Calculated properties

- MnVTe4 in P2/m, monoclinic: r2SCAN+rVV10 C46 0.6 GPa
- Zr6Co2Zn in Immm, orthorhombic: r2SCAN Zr 4d electron count per atom (filled states) 3.1, mean energy of the filled zirconium 4d states measured from the Fermi level -1.81 eV, Co 3d electron count per atom (filled states) 7.9, mean energy of the filled cobalt 3d states measured from the Fermi level -2.15 eV, Zn 3d electron count per atom (filled states) 9.9, mean energy of the filled zinc 3d states measured from the Fermi level -7.16 eV
- Ra2BiI in R-3m, rhombohedral: r2SCAN+SOC valence-band spin splitting Δv 0.00 meV, linear spin-splitting coefficient for holes 0.00 eV Å, spin-orbit-induced spin splitting in the conduction band 0.00 meV, spin-splitting coefficient αCB 0.00 eV Å
- BaPtCuAl5 in Imm2, orthorhombic: r2SCAN CIELAB lightness L* 80, a* value 0.00, CIE b* -2, CIE 1976 a,b chroma 2